[DFT-r2SCAN] LiAg2VO4 (lithium silver vanadium oxide) (space group Pna21): ρ = 5.35 g/cm^3, energy above the convex hull of competing phases = 16 meV/atom, cohesive energy (E_coh) = 4.60 eV/atom
[DFT-r2SCAN] Ca2CuSnGeAs (space group R3m): G-modulus = 40 GPa, Young's modulus of elasticity = 99 GPa
[DFT-r2SCAN] Y3AlN4 (yttrium aluminum nitride) (space group Cmc21): formation energy per atom = -1.8 eV/atom
[r2SCAN+U] BaNi2Cl6 (barium nickel chloride) (space group P-1) (remark: the magnetic order is undecided): largest local moment = 1.67 μ_B, volume magnetization μ_0M = 0.00 T, energy gain of the FM state over the most stable alternative spin configuration = 0.0 meV per magnetic atom